Simulation summary

compound	symmetry	case	functional	remark	result
In-Ga-Zn oxide (amorphous, 1:3:6 metal atomic ratio)	-	In atom (bonded to 5 O; 2.68 Å from the defect) at interstitial H (charge +1; as a hydroxyl; nearest metals Zn at 2.5 Å, Zn at 2.5 Å, In at 2.7 Å, Ga at 2.9 Å and Zn at 3.0 Å)	HSE06 on r2SCAN geometries	such values missed their lab check, which had only other elements; a learned potential made the glass; the structure isn't a minimum in HSE06	¹¹⁵In NMR quadrupolar coupling parameter C_Q 170 MHz
amorphous SiO2 with 4.1 OH per 100 Å² of surface	-	H2O adsorbed on a full inhibitor layer of methanesulfonic acid (bound by MeSO3H + OH* → CH3SO3* + H2O; 3.4 per nm²), cell footprint 1.45 nm²	transition-state theory on HSE06-D3(BJ)//r2SCAN+rVV10	r2SCAN+rVV10 missed its lab check on layers' densities and losses; one patch of a glass that a learned potential made; the slab has a lower form	activation energy of non-dissociative desorption at 250 °C (Arrhenius) 0.46 eV; log10 of the rate constant for non-dissociative desorption in s⁻¹ at 150 °C 9.8; log10 of the rate constant for non-dissociative desorption in s⁻¹ at 250 °C 10.9; log10 of the rate constant for non-dissociative desorption in s⁻¹ at 350 °C 11.5; log10 of the rate constant for non-dissociative desorption in s⁻¹ at 450 °C 12.0
a-Si3N4 with an areal density of 4.3 per nm² for NH2 and 4.3 per nm² for NH	-	bis(cyclopentadienyl)dimethylhafnium adsorbed on a full inhibitor layer of acetic acid (bound by AcOH + NH2* → C2H3O2* + NH3; 4.3 per nm²), less one molecule per cell,, 1.16 nm² surface unit cell, gas-phase pressure of 10 Pa	transition-state theory on r2SCAN+rVV10	not checked against measurements; one patch of a glass that a learned potential made; the slab has a lower form; with estimated vibrations	common logarithm of the fraction of sites occupied by the intact molecule at equilibrium at 250 °C, disregarding reactions -5.8
strontium and zirconium co-doped zinc blende GaN, 8.33 at.% Sr and 8.33 at.% Zr on the cation sublattice	-	zero pressure, one Ga40Sr4Zr4N48 SQS	HSE06 on r2SCAN+rVV10 geometries	not checked against measurements	valence band offset relative to the wurtzite phase (anion-aligned) 0.02 eV; conduction-band offset relative to the wurtzite phase, aligned at the anions -0.09 eV
gas-phase reaction Rh(hfac)(chd) + H2 → RhH(chd) + Hhfac	-	chd: 1,3-cyclohexadiene, hfac: hexafluoroacetylacetonato	ωB97M-V//PBE0-D3(BJ)	not checked against measurements	molar enthalpy of reaction, Δ_rH_m, at 298 K 195.1 kJ mol⁻¹; ΔG_r at 298 K and 1 bar 170 kJ mol⁻¹; ΔG_r at 500 K and 1 bar 151 kJ mol⁻¹; ΔG_r at 700 K and 1 bar 133 kJ mol⁻¹
Mo(110), with half a layer of O in threefold hollows (2×1)	-	surface Mo atom (bonded to 2 O and 10 Mo, and to C of the adsorbate; 1.2 Å below the adsorbate-free surface's top heavy atom) beside intact adsorbed CO, coverage 0.89 per nm²	RPBE ΔSCF on r2SCAN+rVV10 geometries	-	E_B(Mo 3d5/2) (E_F = 0, calibrated to one experimental line) 228.17 eV; Mo 3d5/2 binding energy shift relative to the substrate peak 0.27 eV
CH3C(C)C(CH2)CH3(ads) on Ru(0001)	-	-	rev-vdW-DF2	-	Bader charge on the adsorbate (net) -0.72 e; ΔΦ_ads at an area of 1.02 nm² per adsorbate -0.77 eV; highest harmonic vibrational frequency of the adsorbate 3011 cm^-1
Br-covered Au(100) at a coverage of 11.9 Br atoms/nm², starting from the clean surface	-	reaction 1/2 Br2(g) → Br(surface), simulation cell with a 1.34 nm² cross-section parallel to the surface	r2SCAN+rVV10	this method missed its lab check; a rebuilt layer, which a real surface needn't reach	average reaction energy from zero to this coverage -0.91 eV; ΔE_r averaged over the coverage interval starting at 8.9 nm⁻² and ending at this coverage -0.29 eV
adsorbed H atom on NiSi(111) with mixed Ni–Si termination	-	axes b < a < c, 1.3 H atoms/nm², most stable site	r2SCAN+rVV10 on rescaled rev-vdW-DF2 geometries	the same calculation in rev-vdW-DF2 missed its lab check on pure metals	E_ad of H with μ_H = ½ E(H2) (gas-phase molecule, E_ad < 0 exothermic) -0.77 eV
gaseous SiMe2(NH2)⁺	-	singlet, cation of: amidodimethylsilicon	ωB97X-D3(BJ)	-	E_ZPE 2.757 eV
gas-phase reaction AlHCl2 → AlCl + HCl	-	-	RPBE//PBE0-D3(BJ)	the same calculation in ωB97M-V missed its lab check on main-group barriers	activation enthalpy of an individual reaction step at 298 K 243.8 kJ mol⁻¹
cobalt silicide (CoSi2)	No. 225	freestanding 3.07 nm thick membrane with (111) surface orientation, made, atomic layers: 30, termination: Si on Co (both surfaces), as-cut outer layer spacing: 0.77 Å, adsorbate: H (ordered, top surface), coverage: 8.2 atoms/nm², temperature: 300 K, current direction: [1-21]	PBEsol on rescaled r2SCAN geometries	not checked against measurements	ballistic conductance per unit width for a Fermi level shift of -0.2 eV 29.9 G₀/nm; ballistic conductance per unit width for a Fermi level shift of -0.1 eV 28.6 G₀/nm; ballistic conductance per unit width for a Fermi level shift of +0.1 eV 27.2 G₀/nm; ballistic conductance per unit width for a Fermi level shift of +0.2 eV 25.9 G₀/nm
gallium phosphide (GaP)	-	vanadium-for-Ga substitution, charge q = 0, 2S = 2	HSE06 (partly with r2SCAN force constants) + T-matrix and Boltzmann transport	the same calculation in r2SCAN missed its lab check; leaves out scattering by the defect's spin or reorientation; from a small supercell, whose images affect the defect strongly	defect density threshold for 10% suppression of κ_ph at T = 300 K 1.4e+19 cm^-3; defect density threshold for 50% suppression of κ_ph at T = 300 K 1.9e+20 cm^-3
amorphous InGaZnO4 (a-InGaZnO4)	-	O atom (neighbours Ga at 1.80 Å (which has 4 O), Ga at 1.98 Å (5 O), In at 2.15 Å (6 O)), quenched sample no. 6, free of defects, convolved with a 1 eV broadening function, energies calibrated on the observed peak of ZnO	r2SCAN with half a core hole	not checked against measurements; a learned potential made the glass	maximum cross-section σ_max of the 1st of 3 O K-edge absorption peaks 0.99 Mb; O K-edge absorption cross section at the 2nd of 3 peaks 0.97 Mb; O K-edge absorption cross section at the 3rd of 3 peaks 0.92 Mb
loss of one Cl atom from adsorbed BCl3 to the Rh(111) surface, leaving BCl2* and Cl*	-	-	r2SCAN+rVV10//rev-vdW-DF2	not checked against measurements; the slab's lower magnetic state isn't used	reaction energy with each species adsorbed separately -0.89 eV
theta-Al2O3	No. 12	N-for-O substitution, minimum-energy configuration at every charge state	DFT-r2SCAN	not checked against measurements	E(+1/0) - E_VBM 0.27 eV; rate of change with pressure of E_T − E_V for the (+1/0) level -8 meV/GPa; pressure coefficient of the (+1/0) transition level relative to the conduction band, as depth below the CBM 53 meV/GPa
C_Si in CoSi(100) (Co/Si-terminated, site depth 3.0 Å)	-	carbon relaxes away from the ideal site	RPBE on rescaled rev-vdW-DF2 geometries	the same calculation in rev-vdW-DF2 missed its lab check on pure metals; the clean slab may be magnetic	ΔE for host + CH4(g) → host with C in place of one Si + 2 H2(g) + Si(s) 5.04 eV
isolated slab with 5 metal-atom layers built from bulk P42/nmc Hf0.5Zr0.5O2 in the (101) orientation	-	Miller indices referred to a 3.6 × 3.6 × 5.2 Å cell, alternating Hf and Zr planes, 5 H2O adsorbed per 45 Å² cell on each surface	one-shot HSE06 on r2SCAN+rVV10 orbitals and geometries	not checked against measurements; some molecules are loosely bound and turn easily; sensitive to the arrangement of H	ionization energy shift with respect to the bare film (referenced to the bulk band edge, average of both faces) -1.82 eV
ion-pair production in the gas phase (e + SO(OH)2 → S(OH)2⁺ + O⁻ + e)	-	parent molecule: sulfurous acid	r2SCAN-D4//ωB97X-D3(BJ)	not checked against measurements	0 K thermochemical threshold energy 12.23 eV
SiH2I2 adsorbed on Si-terminated PtSi(011) (axes b < a < c) precovered with 3.8 CH2CHCH2 per nm²	-	1.58 nm² cell	optB88-vdW//rev-vdW-DF2	the same calculation in rev-vdW-DF2 missed its lab check on clean surfaces; it binds differently on the clean surface	shift in adsorption energy vs. the clean surface (positive if weaker) -0.03 eV
Si-terminated tetragonal MoSi2(112) with subsurface interstitial N	-	1.2 × 10¹⁴ N atoms/cm², most stable position down to a depth of 2.15 Å	rev-vdW-DF2	-	h_N above the clean-surface top atomic plane -1.02 Å; r(N–nearest Si) 1.74 Å; N Bader charge -2.02 e
Ag	Fm-3m	In on Ag's site at the intrinsic stacking fault on (111)	RPBE on rescaled r2SCAN geometries (VASP)	not checked against measurements	segregation energy at the site closest to the fault plane (negative = bound) -0.013 eV
gallium arsenide (GaAs)	No. 216	ordered C-for-Ga substitution (1 per 8 Ga sites), neutral Ga7CAs8 supercell, space group F-43m, uniaxial tension along [111], all other stress components relaxed	DFT-r2SCAN	the structure may change to another form before the highest stress; run without spin, though a magnetic state lies lower at the highest stress	lateral strain ε_lat normal to the plane containing the load axis and [1-10] at 11.6% longitudinal tensile strain -1.6 %; lateral strain ε_lat normal to the plane containing the load axis and [1-10] at 11.9% longitudinal tensile strain -1.7 %; lateral strain ε_lat normal to the plane containing the load axis and [1-10] at 12.5% longitudinal tensile strain -1.6 %; lateral strain ε_lat normal to the plane containing the load axis and [1-10] at 15% longitudinal tensile strain -1.7 %; lateral strain ε_lat normal to the plane containing the load axis and [1-10] at 17.5% longitudinal tensile strain -1.7 %; lateral strain ε_lat normal to the plane containing the load axis and [1-10] at 20% longitudinal tensile strain -1.8 %
unsupported 6-cation-layer (101) slab cleaved from ferroelectric o-ZrO2 (Pca21)	-	polar c axis, bare surfaces	HSE06 on r2SCAN+rVV10 geometries	this method missed its lab check; it may have no barrier to the lower form; only metastable; the k-mesh can miss a band edge	IP (bulk VBM, P⁺ surface) 6.47 eV; ionisation energy I from bulk E_v at the surface with negative bound charge 8.06 eV
amorphous In-Zn oxide (In:Zn = 1:3)	-	O atom (of a hydroxyl; neighbours Zn at 1.98 Å (which has 4 O), Zn at 2.05 Å (4 O), Zn at 2.21 Å (4 O); H at 0.969 Å; 0.97 Å from the defect) at interstitial H (charge +1; as a hydroxyl; nearest metals Zn at 2.4 Å, Zn at 2.4 Å, Zn at 2.5 Å, Zn at 2.9 Å and Zn at 2.9 Å)	LAK on r2SCAN geometries	such values missed their lab check; a learned potential made the glass	¹⁷O quadrupole coupling constant (C_Q) -6.42 MHz; quadrupolar asymmetry 0.61
Mg3TiNi2 intermetallic	No. 227	r2SCAN-relaxed structure	LAK + Boltzmann transport with a constant relaxation time	the same calculation in r2SCAN missed its lab check on Hall coefficients for a constant mean free path	ordinary R_H at 295 K (low-field limit, negative if electron-like) 3.55 ×10⁻¹⁰ m³/C
aqueous cleavage of the Al-O bond of Al(OH)2(H2O)-OSi(OH)3 (a cluster model of a silicate of Al) by acetic acid	-	pathway with the entering group first bound to the metal, at 1 M etchant with 3 more explicit waters	ωB97M-V/C-PCM//B3LYP-D4	this method missed its lab check; includes the metal's uptake of water; the metal may hold too few waters; forms with a further bridge, which can be much lower, were left out	relative free energy of the product complex (PC) at 25 °C, with the sum of the isolated reactants set to zero 6.4 kJ mol⁻¹
pristine W(110)	-	TiCl4 adsorbed, cell footprint 1.13 nm²	transition-state theory on rev-vdW-DF2//r2SCAN+rVV10	this method missed its lab check on desorption	activation energy of non-dissociative desorption at 250 °C (Arrhenius) 3.29 eV; log10 of the rate constant for non-dissociative desorption in s⁻¹ at 150 °C -21.8; log10 of the rate constant for non-dissociative desorption in s⁻¹ at 250 °C -14.3; log10 of the rate constant for non-dissociative desorption in s⁻¹ at 350 °C -9.3; log10 of the rate constant for non-dissociative desorption in s⁻¹ at 450 °C -5.6
zinc-blende SiGe	F-43m	P on Si's site next to interstitial H, an ordered alloy, charge +1, spin 1/2, about C3v symmetry, nucleus: Si with 4 Ge at 2.36 to 2.40 Å, 2.36 Å from the atom with the most spin, mean of 3 alike	DFT-HSE06	this charge is never the stable one	site spin magnetisation (Voronoi-cell integration) 0.017 electrons; integrated s spin density inside the atomic PAW sphere -0.001 electrons; p contribution to the site's PAW-sphere spin magnetisation -0.002 electrons; d-projected spin magnetization within the atom's PAW sphere 0.004 electrons
F_O in amorphous In-Ga-Zn-O (In:Ga:Zn = 1:2:1)	-	O site originally coordinated by three Ga at 1.88, 1.93 and 1.98 Å, Fermi level at the CBM, relative to ½F2 and ½O2	DFT-HSE06	a learned potential made the glass; not checked against measurements; one site in one model	formation energy at charge +1 -0.84 eV
amorphous In-Ga-Zn oxide (In:Ga:Zn = 3:1:1)	-	O atom (bonded to 3 In and 1 Zn; 3.21 Å from the defect) at an O vacancy holding one H (charge +1; as H on metal; the missing O was bonded to 3 In; nearest metals In at 2.0 Å, In at 2.1 Å, In at 2.2 Å, In at 3.2 Å and Ga at 3.6 Å)	DFT-r2SCAN	such values missed their lab check; a learned potential made the glass	¹⁷O quadrupole coupling constant (C_Q) 2.14 MHz; quadrupolar asymmetry 0.14
wurtzite-type CoO(0001) surface with a bridging OH coverage of 5.7 nm⁻² (model of the native oxide of Co)	-	reaction [C2H3O2]* + MoO2Cl2 → Cl* + [C2H3O2]MoO2Cl* at a full inhibitor layer of acetic acid (bound by AcOH + OH* → C2H3O2* + H2O; 5.7 per nm²), 1.40 nm² surface unit cell, gas-phase pressure of 10 Pa	transition-state theory on HSE06-D3(BJ)//r2SCAN+rVV10	not checked against measurements; from a constrained structure, not a true saddle; in the adsorbed product the ligand only bridges to the surface; with estimated vibrations	log10 of the rate constant of the reverse reaction in s⁻¹ at 400 °C 9.8